Computed values

* SrCaNI (R-3m), (11-20) slab, 3.9-Å-thick slab: GGA-PBEsol calculated smallest direct gap 1.278 eV
* Cd2HgSSe2 (I-4m2), (100) slab, 4.3-Å-thick slab: HSE06 hybrid DFT calculated smallest direct gap 2.405 eV
* Ge3Si (Pmc21): GGA-PBEsol (remark: doubtful: the gap is so narrow that the bands may be crossed or inverted) calculated smallest direct gap 0.131 eV
* BaAlSnH (P3m1), (11-20) slab, 9.1-Å-thick slab: HISS calculated smallest direct gap 0.991 eV